{"compound": "Pt3Rh intermetallic", "space_group": "Pm-3m", "method": "r²SCAN", "ρ_calc [g/cm³]": 19.18, "mean nearest-neighbour (NN) spacing [Å]": 2.762, "cell parameter a [Å]": 3.906, "average distance from the Pt site to its 12 nearest neighbors [Å]": 2.762}
{"compound": "TaNbMoAl intermetallic", "space_group": "P4mm", "method": "r²SCAN", "ρ_calc [g/cm³]": 9.815, "mean nearest-neighbour (NN) spacing [Å]": 2.788, "cell parameter a [Å]": 3.330, "unit cell dimension c [Å]": 6.053, "average distance from the Ta site to its 14 nearest neighbors [Å]": 2.982}
{"compound": "Cs2NaSbSe4", "space_group": "I-42m", "method": "r²SCAN", "ρ_calc [g/cm³]": 4.199, "mean nearest-neighbour (NN) spacing [Å]": 2.843, "cell parameter a [Å]": 8.729, "unit cell dimension c [Å]": 7.541, "average distance from the Sb site to its 4 nearest neighbors [Å]": 2.503}
{"compound": "BaAg2Sb4", "space_group": "Fddd", "method": "GGA-PBEsol", "ρ_calc [g/cm³]": 6.792, "mean nearest-neighbour (NN) spacing [Å]": 2.809, "unit cell dimension c [Å]": 23.75, "average distance from the Sb site to its 3 nearest neighbors [Å]": 2.819}
{"compound": "ReMnSrBa2O8", "space_group": "R3m", "method": "r²SCAN", "ρ_calc [g/cm³]": 5.888, "mean nearest-neighbour (NN) spacing [Å]": 1.942, "cell parameter a [Å]": 5.814, "unit cell dimension c [Å]": 21.14, "mean interatomic distance between manganese and its 4 nearest neighbouring atoms [Å]": 1.729, "mean interatomic distance between rhenium and its 4 nearest neighbouring atoms [Å]": 1.809}
{"compound": "ordered CaPd2Si0.5Ge0.5As", "space_group": "Amm2", "method": "r²SCAN", "ρ_calc [g/cm³]": 6.832, "mean nearest-neighbour (NN) spacing [Å]": 2.564, "unit cell dimension c [Å]": 10.15, "mean interatomic distance between silicon and its 5 nearest neighbouring atoms [Å]": 2.398, "mean interatomic distance between germanium and its 5 nearest neighbouring atoms [Å]": 2.492}
{"compound": "Al4Te2SeS", "space_group": "R3m", "method": "HSE06+D3", "ρ_calc [g/cm³]": 3.589, "mean nearest-neighbour (NN) spacing [Å]": 2.513, "cell parameter a [Å]": 3.861, "unit cell dimension c [Å]": 50.98, "average distance from the Al site to its 4 nearest neighbors [Å]": 2.535}
{"compound": "Sb2O2Se", "space_group": "I4/mmm", "method": "r²SCAN", "ρ_calc [g/cm³]": 6.943, "mean nearest-neighbour (NN) spacing [Å]": 2.439, "cell parameter a [Å]": 3.783, "unit cell dimension c [Å]": 11.85, "average distance from the Sb site to its 4 nearest neighbors [Å]": 2.251}